DFT results

* Mg3CdZn2S6 (Cm): PBEsol average distance from the Cd site to its 4 nearest neighbors 2.510 Å